Calculated properties

Bi2 Ge3 O9 [P6<sub>3</sub>/m], substitutional B on the Ge site (BGe), 1 of 6 replaced
functional: r2SCAN+rVV10
net spin magnetic moment per cell: 1 μB
maximum spin magnetic moment on a single atom: 0.364 μB

As3 Ga1 In6 P4 [Cm], neutral interstitial H (H<sub>i</sub>), 28-atom cell, chemical potentials of the pure elements
functional: PET-OMat-S (machine-learned potential)
defect formation enthalpy ΔH<sub>f</sub>: 0.72 eV

Mo4 S2 Se5 Te1 [Pm], neutral Te-on-Mo antisite (TeMo) (next to 1 S, 3 Se and 2 Te), 24-atom cell, chemical potentials of the pure elements
functional: optB86b-vdW
remark: doubtful: it includes the strain energy of another functional's geometry
defect formation enthalpy ΔH<sub>f</sub>: 4.89 eV

magnesium titanate (MgTiO<sub>3</sub>) [P-1], (100) surface, slab thickness = 10.0 Å
functional: r²SCAN
conduction band minimum below the vacuum level: 1.82 eV

Cr5BSi3 [P63/mcm], Ti substituting for Cr (8-fold site), 1 in 20
functional: PBEsol+DMFT
maximum dynamically screened moment of a d shell in the paramagnetic state: 0.558 μB
maximum instantaneous local moment of a d shell: 1.958 μB

(110)-oriented Ag1 Au1 Cu2 surface [Pmmm], slab thickness = 8.8 Å
functional: r2SCAN+SOC
remark: doubtful
D(E) averaged from about 0.2 eV below to about 0.2 eV above E<sub>F</sub>: 0.394 states/eV per atom

NbO2 [Pnma]
functional: r²SCAN
density ρ: 5.479 g/cc
nearest-neighbor distance averaged over all atoms: 1.989 Å
a-axis length: 9.989 Å
lattice parameter b: 2.917 Å
c lattice constant: 5.197 Å
average distance d<sub>avg</sub> from Nb to the 6 nearest atoms: 2.061 Å
lab value: NbO2 (I41/a): density = 5.9 g/cm³ (X-ray)

La2 Mg1 P2, (100)-oriented film, approximately 12 Å thick, indexed in the ordered unit cell, with Sc on the outermost La sites
functional: GGA-PBEsol
D(E) averaged from about 0.2 eV below to about 0.2 eV above E<sub>F</sub>: 0.566 states/eV per atom

(010)-oriented Hf2 N6 Nb1 Sc3 surface [C2/m], slab thickness = 4.7 Å
functional: HSE
calculated band gap E<sub>g</sub>: 0.00 eV

(11-20)-oriented Au1 La1 Sn1 surface [P6<sub>3</sub>mc], slab thickness = 4.8 Å
functional: HSE03
calculated band gap E<sub>g</sub>: 0.18 eV

L12 titanium trialuminide, substitutional In on the Al site (InAl), 1 of 24 replaced
functional: r2SCAN+SOC
D(E) averaged from about 0.4 eV below to about 0.4 eV above E<sub>F</sub>: 0.521 states/eV per atom

GeSbTe3 [R-3], sheet, 1 layer
functional: r2SCAN+D3(BJ)-ATM
cleavage energy E<sub>cl</sub>: 0.25 J m-2

Co1 Mg2 Rh1 Si1 [Pmc2<sub>1</sub>]
functional: OFR2
remark: doubtful: it includes the strain energy of another functional's geometry
energy relative to the composition-weighted average of Mg<sub>2</sub>Co<sub>2</sub>Si and Mg<sub>2</sub>Rh<sub>2</sub>Si in their P4/mbm forms: 0.151 meV/atom

YIrSi3 [I4mm]
functional: BLYP
calculated band gap E<sub>g</sub>: 0.00 eV

Al5 Co6 Ti1 [Cmmm]
functional: DFT-LDA
calculated band gap E<sub>g</sub>: 0.00 eV

(100)-oriented beta-lead dioxide surface [P4<sub>2</sub>/mnm], slab thickness = 12.5 Å
functional: HSE
calculated lowest direct band-gap energy E<sub>dir</sub>: 1.180 eV

Bi2 Cs2 Hg1 Rb2 [R-3m]
functional: GGA-PBEsol
G<sub>H</sub>: 3.93 GPa
Hill-averaged Young's modulus: 10.47 GPa
C<sub>11</sub>: 16.56 GPa
C<sub>12</sub>: 6.25 GPa

Fe4PdPtB4 [P4/m]
functional: r²SCAN
bulk modulus B: 214 GPa

As1 Ga2 P1 [P4/mmm]
functional: r²SCAN
atomic volume: 17.9 Å3/atom

(11-20)-oriented B4 Ca1 Sc1 surface [P6/mmm], slab thickness = 4.8 Å
functional: GGA-PBEsol
surface energy γ: 2.51 J m-2

Bi1 Cr4 Se8 [R-3m], neutral missing Cr atom (VCr) (site 1 of 2), 26-atom simulation cell
functional: r²SCAN
D(E) averaged from about 0.4 eV below to about 0.4 eV above E<sub>F</sub>: 0.510 states/eV per atom
spin polarisation in the vicinity of the Fermi level: 52.73 %
net spin magnetic moment per cell: 16.81 μB
maximum spin magnetic moment on a single atom: 3.016 μB

Br1 Cl3 Nb1 [C2/m]
functional: rev-vdW-DF2
G<sub>H</sub>: 9.57 GPa
Hill-averaged Young's modulus: 24.45 GPa
polycrystalline Poisson's ratio ν (Hill average): 0.278

(010)-oriented Ba2 Hg1 P1 Sb1 surface [P2<sub>1</sub>/m], slab thickness = 11.7 Å
functional: HSE
surface energy γ: 0.64 J m-2

α-SrSiO3 [C2/c], Nb substituting for Si (site 2 of 2), 1 in 6
functional: GGA-PBEsol
calculated largest eigenvalue gap in the neighborhood of the Fermi level: 3.126 eV
calculated electronic gap between occupied and empty levels: 0.726 eV

PtCuAl [P-3m1], (11-20) surface, 6.4 Å film
functional: rev-vdW-DF2
work function: 5.02 eV

cubic perovskite BaMoO3 [Pm-3m], Cr substituting for Mo, 1 in 8
functional: r²SCAN
remark: doubtful: the cells may be in different spin or electronic states, so their differences needn't come from the stated change
a-axis length: 4.038 Å
average bond length at the dopant site (6 nearest neighbors): 2.025 Å
lattice volume change on a per-atom basis: 0.026 %

MgTiTa [P4/nmm], (110) surface, 6.9 Å film
functional: r2SCAN+SOC
work function: 4.13 eV

Ge2 La5 Te1 [Fmmm], neutral missing Ge atom (VGe) (site 1 of 2), 32-atom simulation cell
functional: r2SCAN+SOC
D(E) averaged from about 0.4 eV below to about 0.4 eV above E<sub>F</sub>: 1.122 states/eV per atom

Al5 Co1 [I4/mcm], substitutional Mn on the Co site (MnCo), 1 of 4 replaced
functional: MS1
D(E) averaged from about 0.4 eV below to about 0.4 eV above E<sub>F</sub>: 0.380 states/eV per atom
spin polarisation in the vicinity of the Fermi level: -13.55 %
net spin magnetic moment per cell: 1.615 μB
maximum spin magnetic moment on a single atom: 1.683 μB

Be1 Cd3 Te4 [P-43m], substitutional Ga on the Cd site (GaCd), 1 of 12 replaced
functional: GGA-PBEsol
remark: doubtful
energy of substitution: 0.94 eV

1T-WSe2 [P-3m1]
functional: rSCAN
D(E) averaged from about 0.4 eV below to about 0.4 eV above E<sub>F</sub>: 0.450 states/eV per atom

Ga1 Hf3 O1 [Cmcm]
functional: HSE
D(E) averaged from about 0.4 eV below to about 0.4 eV above E<sub>F</sub>: 0.385 states/eV per atom